## amorphous In-Zn-O with In:Zn = 1:3, O atom (bonded to 1 In and 3 Zn; 2.81 Å from the defect) at an O vacancy with one H 3.9 Å away (charge -1; as H on metal; the missing O was bonded to 1 In and 3 Zn; the metals nearest to the vacant site are Zn at 1.5 Å, Zn at 1.7 Å, Zn at 1.8 Å, Zn at 2.6 Å and Zn at 2.9 Å)
LAK on r2SCAN geometries results
remark: such values missed their lab check; a learned potential made the glass; metals trap two of the electrons, and in HSE06 such forms are almost never as stable as charge +1
NQCC C_Q for ¹⁷O: -1.40 MHz

## amorphous InGaZnO_x (In/Ga/Zn molar ratio 1/2/1), O atom (bonded to 2 Ga and 1 Zn at 1.88 to 1.95 Å), quenched structure 8, no defects
r2SCAN with semicore states results
remark: such values missed their lab check; a learned potential made the glass
NQCC C_Q for ¹⁷O: 4.16 MHz